BiSb3Se2Te4 in Cm, neutral Sb-on-Se antisite defect (6-fold site), 30 atoms per supercell, pure elements as reference
functional: SevenNet-l3i5+D3(BJ) (machine-learned potential)
formation energy: 1.08 eV

V2Fe2BiSb in P-4m2
functional: SevenNet-0 (machine-learned potential)
energy of mixing from VFeSb and VFeBi in the F-43m structure: 2.658 meV/atom

HfNbCN in P-6m2, O substituting for C, 1 in 8
functional: PBEsol
density of states within about 0.4 eV of the Fermi level: 0.272 states/eV per atom

WMoC2 in P-3m1, (10-10) surface, 7.6 Å film
functional: PBE
work function: 4.65 eV

AuCuFe2Bi2 in P-4m2, (001)-oriented surface, slab thickness = 22.7 Å
functional: PBE
density of states within about 0.2 eV of the Fermi level: 0.972 states/eV per atom
spin polarisation near the Fermi level: -52.41 %
largest spin moment on one atom: 2.679 μB

TiNbCu2 in P4mm
functional: r2SCAN
density of states within about 0.2 eV of the Fermi level: 0.465 states/eV per atom
mean Fermi velocity: 3.833 10⁵ m/s

ScCdInO4 in R3m, (11-20)-oriented surface, slab thickness = 6.8 Å
functional: PBE0+D3(BJ)-ATM
electron affinity: 2.98 eV

Ni3Sn-type Mg3Cd, (10-11)-oriented surface, slab thickness = 14.9 Å
functional: PBE
surface energy: 0.72 J/m2

Hf3ZrMoWN6 in R3
functional: SevenNet-0 (machine-learned potential)
volume: 11.2 Å³/atom

Si2P2S in Cmc2_1, neutral vacancy on the Si sublattice, 30-atom host supercell
functional: PBEsol
mean outward shift of the defect site's first shell of neighbours: 0.056 Å
largest shift of a host atom: 0.994 Å

Ta3Fe in Fm-3m
functional: r2SCAN+rVV10
remark: doubtful: it includes the strain energy of another functional's geometry
energy of mixing from Ta and Fe in the Im-3m structure: 100.3 meV/atom

Pt3Pd2Ni3Si4 in Pm
functional: r2SCAN
density of states within about 0.4 eV of the Fermi level: 0.193 states/eV per atom